Relaxed structures from a DFT study of N on P's site next to a vacancy of P in InP (F-43m)

They can include metastable forms, forms that only their symmetry keeps from distorting, and reference structures, such as a clean host or a free molecule. Many lattices were held, and may come from another functional. Learned potentials proposed many of the starting structures, and made any amorphous part.

A supercell with the defect (108 In, 1 N and 106 P atoms, charge +1), relaxed in r2SCAN:
215
Lattice="0 0 17.7201 0 17.7203 0 -17.7203 0 0" pbc="T T T"
In -8.886 2.957 0.002
In -2.994 2.974 0.015
In -11.817 5.926 -0.002
In -5.899 5.929 0.005
In -0.002 5.917 0.005
In -8.841 8.884 0.009
In -2.902 8.91 0.012
In -5.863 11.873 0.013
In -8.853 14.775 0.018
In -17.559 12.001 0.176
In -14.9 14.571 0.209
In -2.819 15.136 0.335
P -13.314 10.361 1.449
P -10.361 1.449 1.468
P -4.408 1.43 1.467
P -16.244 1.47 1.508
P -13.29 4.432 1.482
P -7.375 4.423 1.47
P -1.478 4.43 1.47
P -16.246 7.391 1.479
P -10.344 7.412 1.478
P -4.402 7.416 1.467
P -7.351 10.368 1.474
P -1.397 10.401 1.476
N -16.179 13.228 1.491
P -10.335 13.284 1.476
P -4.371 13.375 1.475
P -13.32 16.161 1.472
P -7.366 16.244 1.477
In -2.839 17.415 2.587
In -14.853 11.896 2.785
In -11.809 2.944 2.95
In -5.889 2.926 2.941
In -8.859 5.913 2.943
In -2.954 5.914 2.941
In -5.898 8.868 2.949
In -2.968 11.803 2.914
In -14.719 17.695 2.934
In -8.857 17.708 2.938
In -0.047 2.933 2.969
In -14.79 5.897 2.951
In -11.845 8.877 2.957
In -0.006 8.861 2.964
In -8.866 11.801 2.95
In -17.299 14.327 2.998
In -5.922 14.74 2.976
In -11.794 14.755 2.971
P -1.545 1.307 4.248
P -4.375 16.252 4.338
P -13.295 1.471 4.428
P -7.382 1.466 4.417
P -16.267 4.409 4.421
P -10.336 4.429 4.423
P -4.417 4.414 4.41
P -13.307 7.377 4.423
P -7.372 7.382 4.424
P -1.476 7.379 4.429
P -10.345 10.33 4.43
P -4.422 10.347 4.425
P -16.23 10.39 4.366
P -13.341 13.272 4.366
P -7.407 13.278 4.443
P -1.437 13.277 4.363
P -16.237 16.191 4.352
P -10.329 16.241 4.434
In -2.941 2.861 5.809
In -0.05 17.685 5.825
In -11.805 0 5.902
In -14.785 2.943 5.9
In -8.854 2.948 5.898
In -11.821 5.902 5.902
In -5.892 5.894 5.897
In -0.008 5.894 5.908
In -14.771 8.891 5.874
In -8.852 8.856 5.908
In -2.955 8.857 5.897
In -17.708 11.786 5.912
In -11.847 11.807 5.877
In -5.904 11.817 5.905
In -14.739 14.749 5.909
In -8.87 14.761 5.926
In -2.929 14.799 5.85
In -5.867 17.709 5.854
P -16.277 1.432 7.324
P -1.494 4.374 7.329
P -4.394 13.303 7.34
P -10.333 1.473 7.383
P -4.414 1.458 7.359
P -13.305 4.421 7.375
P -7.378 4.427 7.376
P -16.249 7.4 7.357
P -10.341 7.381 7.38
P -4.425 7.382 7.381
P -13.301 10.339 7.384
P -7.376 10.34 7.388
P -1.48 10.335 7.381
P -16.24 13.286 7.376
P -10.367 13.279 7.376
P -13.288 16.242 7.379
P -7.353 16.241 7.358
P -1.462 16.227 7.37
In -5.892 2.945 8.838
In -0.003 2.933 8.83
In -14.779 5.912 8.847
In -2.941 5.885 8.835
In -5.885 14.759 8.843
In -14.795 17.711 8.838
In -8.844 17.707 8.846
In -2.945 17.705 8.849
In -11.825 2.946 8.856
In -8.856 5.907 8.855
In -17.716 8.861 8.864
In -11.815 8.862 8.861
In -5.891 8.868 8.87
In -14.773 11.811 8.874
In -8.858 11.821 8.863
In -2.946 11.833 8.853
In -17.715 14.755 8.862
In -11.821 14.758 8.876
P -13.316 1.464 10.323
P -7.378 1.476 10.323
P -1.472 1.467 10.33
P -16.258 4.421 10.327
P -10.344 4.43 10.327
P -4.427 4.431 10.326
P -13.303 7.386 10.335
P -7.381 7.391 10.334
P -1.488 7.394 10.337
P -10.339 10.345 10.341
P -4.414 10.358 10.343
P -7.368 13.297 10.346
P -1.473 13.294 10.345
P -16.249 16.239 10.339
P -10.333 16.24 10.341
P -4.422 16.237 10.337
P -16.257 10.345 10.353
P -13.306 13.292 10.357
In -14.784 2.935 11.818
In -8.861 2.955 11.798
In -2.953 2.951 11.799
In -17.717 5.929 11.813
In -11.818 5.908 11.807
In -5.896 5.92 11.81
In -14.773 8.866 11.822
In -8.849 8.874 11.818
In -2.936 8.902 11.844
In -11.812 11.821 11.827
In -5.875 11.834 11.841
In -0.005 11.825 11.84
In -14.794 14.76 11.834
In -8.856 14.767 11.839
In -2.946 14.771 11.828
In -11.838 17.712 11.811
In -5.912 17.715 11.806
In -0.006 17.712 11.819
P -16.244 1.443 13.322
P -10.353 1.478 13.274
P -4.439 1.484 13.284
P -13.306 4.429 13.282
P -7.388 4.444 13.276
P -1.485 4.443 13.281
P -16.264 7.421 13.317
P -10.336 7.389 13.284
P -4.423 7.407 13.292
P -13.296 10.344 13.298
P -7.369 10.354 13.296
P -16.266 13.3 13.334
P -10.358 13.302 13.322
P -4.384 13.299 13.345
P -13.311 16.23 13.313
P -7.363 16.24 13.314
P -1.474 16.245 13.311
P -1.488 10.407 13.364
In -17.715 2.977 14.744
In -11.825 2.955 14.761
In -5.923 2.966 14.758
In -14.776 5.918 14.756
In -8.854 5.922 14.768
In -2.948 5.931 14.771
In -11.808 8.867 14.762
In -5.884 8.892 14.781
In 0 8.923 14.814
In -14.77 11.808 14.784
In -8.847 11.83 14.772
In -11.856 14.759 14.817
In -5.871 14.775 14.808
In -0.043 14.757 14.818
In -14.777 17.68 14.823
In -8.881 17.718 14.752
In -2.994 17.703 14.76
In -2.888 11.924 14.924
P -7.417 1.493 16.224
P -1.522 1.503 16.222
P -16.248 4.436 16.244
P -10.349 4.442 16.238
P -4.438 4.448 16.232
P -13.298 7.392 16.235
P -7.373 7.406 16.245
P -10.324 10.34 16.236
P -10.34 16.233 16.247
P -13.298 1.467 16.255
P -1.467 7.402 16.251
P -16.26 10.42 16.32
P -4.403 10.371 16.271
P -13.356 13.289 16.311
P -7.376 13.305 16.256
P -4.392 16.244 16.312
P -16.248 16.146 16.357
P -1.458 13.465 16.509
In -17.632 0.141 17.59
In -5.931 0.029 17.689
In -14.763 2.967 17.714
In -14.78 8.863 17.705
In -11.8 11.812 17.703
In -11.842 17.677 17.717
